| Compound | Symmetry | Case | Theory | Result |
|---|---|---|---|---|
| Cu2SiS3(110) surface | Cmc21 | CuSiS2-terminated, with Cu2S2 beneath | DFT-r2SCAN | outer atoms move out from slab middle (Cu) -0.52 Å; outer atoms move out from slab middle (Si) -0.54 Å; outer atoms move out from slab middle (S) 0.13 Å |
| Sc2(CN2)3(01-12) surface | R-3c | N-terminated, with C beneath | DFT-r2SCAN | outer atoms move out from slab middle (N) -0.17 Å |
| Y6RhTe2(100) surface | Pnma | YTe-terminated, with Y beneath | r²SCAN+rVV10 | outer atoms move out from slab middle (Y) -0.20 Å; outer atoms move out from slab middle (Te) -0.06 Å |
| TiPd3Al(010) surface | Cmcm | terminated by 2 Pd, with TiAl beneath | DFT-r2SCAN | outer atoms move out from slab middle (Pd) 0.05 Å |
| Ag2Te2S | C2/m | (001) surface, ending in S over Ag | r²SCAN+rVV10 | outer atoms move out from slab middle (S) -0.10 Å |
| CaGaO(BO3) | Ccc2 | (010) surface, ending in O over Ca | DFT-r2SCAN | outer atoms move out from slab middle (O) -0.13 Å |
| Zr3GaO(100) surface | Cmcm | Zr3GaO-terminated, with Zr3GaO beneath | DFT-r2SCAN | outer atoms move out from slab middle (O) -0.28 Å; outer atoms move out from slab middle (Zr) -0.15 Å; outer atoms move out from slab middle (Ga) 0.14 Å |
| wurtzite ZnTe(10-10) surface | - | ZnTe-terminated, with ZnTe beneath | r²SCAN+rVV10 | outer atoms move out from slab middle (Zn) -0.63 Å; outer atoms move out from slab middle (Te) 0.21 Å |
| Mo5Ge3(110) surface | I4/mcm | terminated by half a layer of Ge, with 2 Mo beneath | DFT-r2SCAN | outer atoms move out from slab middle (Ge) -0.10 Å |
| WGe2 | Pnma | (001) surface, ending in Ge over Ge | DFT-r2SCAN | outer atoms move out from slab middle (Ge) -0.88 Å |
| YInO3 | Pnma | (121) surface, ending in O over 2 O | DFT-r2SCAN | outer atoms move out from slab middle (O) -0.06 Å |
| YbMo2Al4(101) surface | I4/mmm | terminated by half a layer of Yb, with Mo beneath | DFT-r2SCAN | outer atoms move out from slab middle (Yb) -0.05 Å |